DFT results

At the r2SCAN+rVV10 level, Y2BiI2 [P-3m1] shows a width of the clear window above the lowest plasmon of 0.05 eV, a width of the hyperbolic range of photon energy of 0.84 eV, a chroma C* of 10, a lightness L* of 54, a redness a* of -6 and a yellowness b* of 9. According to r2SCAN meta-GGA, Sc2Hf3Ti7N12 [P-3m1] has a width of the clear window above the lowest plasmon of 0.00 eV, a width of the hyperbolic range of photon energy of 0.00 eV, a chroma C* of 63, a lightness L* of 88, a redness a* of -7 and a yellowness b* of 62. According to r2SCAN+rVV10, Rb2Te7 [P4/m] has a width of the clear window above the lowest plasmon of 0.28 eV, a width of the hyperbolic range of photon energy of 2.41 eV, a chroma C* of 0.00, a lightness L* of 84, a redness a* of 0.00 and a yellowness b* of 0.00. At the r2SCAN meta-GGA level, ordered Hf0.5Zr0.5N [R-3m] shows a width of the clear window above the lowest plasmon of 0.00 eV, a width of the hyperbolic range of photon energy of 0.00 eV, a chroma C* of 8, a lightness L* of 96, a redness a* of -2 and a yellowness b* of 8. According to r2SCAN meta-GGA, Li3MgPd2Si2 [P-4m2] has a width of the clear window above the lowest plasmon of 0.00 eV, a width of the hyperbolic range of photon energy of 0.00 eV, a chroma C* of 75, a lightness L* of 88, a redness a* of -6 and a yellowness b* of 75. At the r2SCAN meta-GGA level, Na2Ga3N3 [P3m1] shows a width of the clear window above the lowest plasmon of 0.00 eV, a width of the hyperbolic range of photon energy of 0.56 eV, a chroma C* of 35, a lightness L* of 61, a redness a* of -8 and a yellowness b* of 34. At the r2SCAN meta-GGA level, Li2MgAl [F-43m] shows a width of the clear window above the lowest plasmon of 0.15 eV, a width of the hyperbolic range of photon energy of 0.00 eV, a chroma C* of 15, a lightness L* of 82, a redness a* of -10 and a yellowness b* of -10. According to r2SCAN meta-GGA, SrAgO2 [P4/mmm] has a width of the clear window above the lowest plasmon of 0.00 eV, a width of the hyperbolic range of photon energy of 1.74 eV, a chroma C* of 35, a lightness L* of 58, a redness a* of 27 and a yellowness b* of 22. At the r2SCAN+rVV10 level, ordered Ta0.5Nb0.5NI [Pmm2] shows a width of the clear window above the lowest plasmon of 0.13 eV, a width of the hyperbolic range of photon energy of 1.23 eV, a chroma C* of 17, a lightness L* of 64, a redness a* of 15 and a yellowness b* of 8. At the r2SCAN+rVV10 level, SrPtP [P6_3/mmc] shows a width of the clear window above the lowest plasmon of 0.00 eV, a width of the hyperbolic range of photon energy of 1.03 eV, a chroma C* of 14, a lightness L* of 81, a redness a* of -2 and a yellowness b* of 13. According to r2SCAN meta-GGA, cubic sodium tungsten bronze (NaWO3) has a width of the clear window above the lowest plasmon of 1.71 eV, a width of the hyperbolic range of photon energy of 0.00 eV, a chroma C* of 90, a lightness L* of 92, a redness a* of -17 and a yellowness b* of 89. At the r2SCAN+rVV10 level, HgNbS2 [P-6m2] shows a width of the clear window above the lowest plasmon of 0.00 eV, a width of the hyperbolic range of photon energy of 0.00 eV, a chroma C* of 15, a lightness L* of 60, a redness a* of 3 and a yellowness b* of -15. At the r2SCAN+D4 level, LuGeTe4 [Cmcm] shows a width of the clear window above the lowest plasmon of 0.00 eV, a width of the hyperbolic range of photon energy of 1.84 eV, a chroma C* of 18, a lightness L* of 60, a redness a* of 18 and a yellowness b* of 1. At the r2SCAN+rVV10 level, Tl2Se2Br [I4/mmm] shows a width of the clear window above the lowest plasmon of 0.00 eV, a width of the hyperbolic range of photon energy of 2.09 eV, a chroma C* of 41, a lightness L* of 80, a redness a* of 0.00 and a yellowness b* of 41. At the r2SCAN+rVV10 level, Hg2SnF3 [R-3m] shows a width of the clear window above the lowest plasmon of 0.25 eV, a width of the hyperbolic range of photon energy of 2.56 eV, a chroma C* of 15, a lightness L* of 81, a redness a* of -5 and a yellowness b* of 15. At the r2SCAN meta-GGA level, Y2CuO2 [I4/mmm] shows a width of the clear window above the lowest plasmon of 0.00 eV, a width of the hyperbolic range of photon energy of 1.42 eV, a chroma C* of 8, a lightness L* of 54, a redness a* of -1 and a yellowness b* of -8. At the r2SCAN meta-GGA level, Hg3WF6 [P-31m] shows a width of the clear window above the lowest plasmon of 1.52 eV, a width of the hyperbolic range of photon energy of 0.42 eV, a chroma C* of 7, a lightness L* of 72, a redness a* of 0.00 and a yellowness b* of 7. At the r2SCAN+rVV10 level, CaInSe2 [P4/nmm] shows a width of the clear window above the lowest plasmon of 0.36 eV, a width of the hyperbolic range of photon energy of 1.44 eV, a chroma C* of 17, a lightness L* of 51, a redness a* of -4 and a yellowness b* of -17. According to r2SCAN+rVV10, Lu2H3Br2 [R-3m] has a width of the clear window above the lowest plasmon of 0.14 eV, a width of the hyperbolic range of photon energy of 0.90 eV, a chroma C* of 6, a lightness L* of 53, a redness a* of -5 and a yellowness b* of -1. According to r2SCAN+rVV10, LiBiSb2 [P4/mmm] has a width of the clear window above the lowest plasmon of 0.00 eV, a width of the hyperbolic range of photon energy of 0.12 eV, a chroma C* of 0.00, a lightness L* of 97, a redness a* of 0.00 and a yellowness b* of 0.00. According to r2SCAN+rVV10, K2CaHg [Pbcm] has a width of the clear window above the lowest plasmon of 0.00 eV, a width of the hyperbolic range of photon energy of 0.00 eV, a chroma C* of 1, a lightness L* of 86, a redness a* of -1 and a yellowness b* of 1. According to r2SCAN meta-GGA, Li2MgBi [Fm-3m] has a width of the clear window above the lowest plasmon of 0.00 eV, a width of the hyperbolic range of photon energy of 0.00 eV, a chroma C* of 10, a lightness L* of 74, a redness a* of -6 and a yellowness b* of -8. At the r2SCAN meta-GGA level, BaTh2C6 [C2/m] shows a width of the clear window above the lowest plasmon of 0.00 eV, a width of the hyperbolic range of photon energy of 0.16 eV, a chroma C* of 40, a lightness L* of 80, a redness a* of -2 and a yellowness b* of 40. According to r2SCAN+rVV10, HfBO [P-3m1] has a width of the clear window above the lowest plasmon of 0.08 eV, a width of the hyperbolic range of photon energy of 0.70 eV, a chroma C* of 8, a lightness L* of 59, a redness a* of 1 and a yellowness b* of -7.